Calculations on tetragonal W2TiB2 (space group P4/mbm) with r²SCAN yield a phonon resistivity ρph perpendicular to c at room temperature of 16.19 μΩ cm, a phonon-limited resistivity along the c axis at room temperature of 11.45 μΩ cm, an electron-phonon interaction constant lambda of 0.178 and an electron MFP at room temperature of 16.12 nm. Calculations on AgLaSn (space group P4/nmm) with r²SCAN (remark: doubtful) yield a phonon resistivity ρph perpendicular to c at room temperature of 54.77 μΩ cm, a phonon-limited resistivity along the c axis at room temperature of 112.2 μΩ cm, an electron-phonon interaction constant lambda of 0.223 and an electron MFP at room temperature of 7.325 nm. Calculations on tetragonal Hf2TaIn (space group P4/mmm) with r²SCAN (remark: doubtful) yield a phonon resistivity ρph perpendicular to c at room temperature of 39.40 μΩ cm, a phonon-limited resistivity along the c axis at room temperature of 98.49 μΩ cm, an electron-phonon interaction constant lambda of 0.841 and an electron MFP at room temperature of 2.672 nm. Calculations on hexagonal Ca2PdAgP2 (space group P-6m2) (on the lattice of Ca2PdCuP2) with r²SCAN yield a phonon resistivity ρph perpendicular to c at room temperature of 9.573 μΩ cm, an electron-phonon interaction constant lambda of 0.241 and an electron MFP at room temperature of 20.50 nm.